DFT results

## K6ZnS4 in No. 186
PET-OMat-S (machine-learned potential) results
volume: 29.7 Å³ per atom

## Zn5HgSe5Te in P3m1
Stillinger-Weber (force field) results
shear modulus (Hill average): 28.73 GPa
Young's modulus (Hill average): 75.76 GPa
elastic constant C11: 124.4 GPa
elastic constant C12: 57.40 GPa
elastic constant C13: 42.94 GPa
elastic constant C33: 98.19 GPa

## Ge2SbScTe5 in P3m1, +1.2% biaxial strain in the (0001) plane
rVV10 results
volume: 30.6 Å³ per atom

## ordered Hf<sub>0.75</sub>Zr<sub>0.25</sub>O<sub>2</sub> in Pmm2, #25, +2.4% biaxial strain in the (100) plane
DFT (PBE) results
theoretical band gap: 4.34 eV